DFT results

Calculations on F-substituted O site in an a-HfO2 stack with TiN(001) electrodes on both sides and 5.2 more O per square nanometre (in amorphous HfO2, 9.5 Å from the outermost electrode layer at interface 1, site with 4 Hf nearest neighbours, areal density 8.6×10¹³ cm⁻²) with r²SCAN (remark: one site in one model; includes a wider rearrangement of the stack; not checked against measurements) yield a formation energy with the electron reservoir at the electrode Fermi level and F2 and O2 molecules as the atomic reservoirs of -0.51 eV.

Calculations on an O vacancy in an Mo(110)-electrode stack of amorphous SiO2 holding 1.8 more O per nm² (in amorphous SiO2, 9.2 Å from the outermost electrode layer at interface 1, site with 2 Si nearest neighbours, areal density 8.9×10¹³ cm⁻²) with r²SCAN (remark: one site in one model; includes a wider rearrangement of the stack; not checked against measurements) yield an E_form (EF = electrode Fermi level, μ referenced to molecular O2) of 6.35 eV, an energy cost of moving oxygen from this site to an interstitial site deep in the electrode (negative when favourable) of 5.39 eV and an O transfer energy from this site to the nearer interface (negative = favourable) of 2.23 eV.

With PBEsol, we obtain for H_i in a supercell of amorphous HfO2 between TaN(001) electrode slabs (N = 8.0×10¹³ cm⁻², inside the electrode at 3.2 Å from interface 1) (remark: one site in one model; includes a wider rearrangement of the stack; not checked against measurements) an E_form (EF = electrode Fermi level, μ referenced to molecular H2) of 1.35 eV.

Calculations on F on O's site in a stack of orthorhombic Hf0.5Zr0.5O2 between TiN(111) electrodes (8.6 Å from the electrode's outer plane at interface 2, in the orthorhombic Hf0.5Zr0.5O2, at a site bonded to 2 Hf + 1 Zr, 6.3×10¹³ per cm²) with r²SCAN (remark: one site in one model; far spins add noise; not checked against measurements) yield a formation energy with the electron reservoir at the electrode Fermi level and F2 and O2 molecules as the atomic reservoirs of 0.87 eV.

With PBEsol, we obtain for an N vacancy in a stack of amorphous Al2O3 between TaN(001) electrodes (in the electrode's outer plane at interface 1, at a site bonded to 1 Al + 5 Ta, 8.0×10¹³ per cm²) (remark: one site in one model; includes a wider rearrangement of the stack; its own relaxation would lower it; not checked against measurements) an E_form (EF = electrode Fermi level, μ referenced to molecular N2) of 2.93 eV.

Calculations on Si on Hf's site in a stack of orthorhombic Hf0.5Zr0.5O2 between W(001) electrodes (1.0 Å from the electrode's outer plane at interface 1, at a site bonded to 6 O, 7.5×10¹³ per cm²) with PBEsol (remark: one site in one model; the defect moves or rebonds away from this site; includes a wider rearrangement of the stack; not checked against measurements) yield a formation energy with electrons exchanged at the electrode Fermi level and atoms exchanged with silicon and hcp hafnium of 1.39 eV.

Calculations on single missing O atom in a stack of amorphous Al2O3 between two TiN(001) electrodes with 5.2 further O atoms per nm² (in amorphous Al2O3, 5.9 Å from the outermost electrode layer at interface 1, site with 3 Al nearest neighbours, areal density 8.6×10¹³ cm⁻²) with HSE06 (remark: one site in one model; includes a wider rearrangement of the stack; a lone defect's would differ; not checked against measurements) yield an E_form (EF = electrode Fermi level, μ referenced to molecular O2) of 5.15 eV, an energy cost of moving oxygen from this site to an interstitial site deep in the electrode (negative when favourable) of 6.88 eV, a ΔE(O at this site + existing V_N in electrode → O on the N site), negative if downhill of 0.69 eV and an O transfer energy from this site to the nearer interface (negative = favourable) of 3.14 eV.

With PBEsol, we obtain for interstitial H in a stack of amorphous HfO2 between Ti3AlC(001) electrodes (0.9 Å from the electrode's outer plane at interface 1, 7.2×10¹³ per cm²) (remark: one site in one model; not checked against measurements) an E_form (EF = electrode Fermi level, μ referenced to molecular H2) of -0.46 eV.

With r²SCAN, we obtain for an O vacancy in a stack of amorphous HfO2 between Ru(0001) electrodes (7.3 Å from the electrode's outer plane at interface 2, in the amorphous HfO2, at a site bonded to 4 Hf, 10.5×10¹³ per cm²) (remark: one site in one model; includes another atom's leaving its site; includes a wider rearrangement of the stack; a lone defect's would differ; not checked against measurements) an E_form (EF = electrode Fermi level, μ referenced to molecular O2) of 5.03 eV, an energy cost of moving oxygen from this site to an interstitial site deep in the electrode (negative when favourable) of 5.94 eV and an O transfer energy from this site to the nearer interface (negative = favourable) of 1.76 eV.

Calculations on C on O's site in a stack of monoclinic HfO2(010) between W(110) electrodes (1.4 Å from the electrode's outer plane at interface 1, at a site bonded to 1 Hf + 2 W, 9.4×10¹³ per cm²) with PBEsol (remark: one site in one model; the defect moves or rebonds away from this site; includes a wider rearrangement of the stack; not checked against measurements) yield an energy to form the defect with electrons exchanged at the electrode Fermi level and atoms with graphite and free O2 molecules of 3.40 eV.

Calculations on Cl on O's site in a stack of monoclinic ZrO2(010) between TiN(001) electrodes with 5.5 more O per nm² (2.1 Å from the electrode's outer plane at interface 1, at a site bonded to 1 Ti + 2 Zr, 9.2×10¹³ per cm²) with PBEsol (remark: one site in one model; not checked against measurements) yield a formation energy with the electron reservoir at the electrode Fermi level and Cl2 and O2 molecules as the atomic reservoirs of 2.69 eV.

Calculations on interstitial H in a stack of amorphous HfO2 and amorphous SiO2 between TiN(001) electrodes with 1.7 more O per nm² (2.3 Å from the electrode's outer plane at interface 2 (with the amorphous SiO2), 8.6×10¹³ per cm²) with HSE06 (remark: one site in one model; not checked against measurements) yield an E_form (EF = electrode Fermi level, μ referenced to molecular H2) of 0.10 eV.

With LAK, we obtain for an O vacancy in a stack of monoclinic HfO2(010) sandwiched between Pt(111) electrodes (N = 9.4×10¹³ cm⁻², m-HfO2 site coordinated to 3 Hf, 4.5 Å from the electrode's outermost plane at interface 2) (remark: one site in one model; includes a wider rearrangement of the stack; run without spin; not checked against measurements) an E_form (EF = electrode Fermi level, μ referenced to molecular O2) of 4.53 eV, an energy cost of moving oxygen from this site to an interstitial site deep in the electrode (negative when favourable) of 5.80 eV and an O transfer energy from this site to the nearer interface (negative = favourable) of 2.05 eV.

With LAK, we obtain for oxygen vacancy in W(110)/amorphous Al2O3/W(110) capacitor stack (interface #2, 1.3 Å from the electrode's outermost atomic layer, first shell of 1 Al and 3 W, 8.8×10¹³/cm²) (remark: one site in one model; not checked against measurements) an E_form (EF = electrode Fermi level, μ referenced to molecular O2) of 4.38 eV, an energy cost of moving oxygen from this site to an interstitial site deep in the electrode (negative when favourable) of 5.12 eV and an O transfer energy from this site to the nearer interface (negative = favourable) of 0.20 eV.

Calculations on N-substituted O site in an a-SiO2 stack with TiN(001) electrodes on both sides and 1.7 more O per square nanometre (interface #1, 1.9 Å from the electrode's outermost atomic layer, first shell of 2 Si and 1 Ti, 8.6×10¹³/cm²) with r²SCAN (remark: one site in one model; not checked against measurements) yield a formation energy with the electron reservoir at the electrode Fermi level and N2 and O2 molecules as the atomic reservoirs of 2.90 eV.

With r²SCAN, we obtain for an O vacancy in a stack of amorphous Al2O3 between Mo(110) electrodes with 6.2 more O per nm² (8.2 Å from the electrode's outer plane at interface 1, in the amorphous Al2O3, at a site bonded to 3 Al, 8.9×10¹³ per cm²) (remark: one site in one model; only metastable here; not checked against measurements) an E_form (EF = electrode Fermi level, μ referenced to molecular O2) of 6.88 eV, an energy cost of moving oxygen from this site to an interstitial site deep in the electrode (negative when favourable) of 5.75 eV and an O transfer energy from this site to the nearer interface (negative = favourable) of 2.11 eV.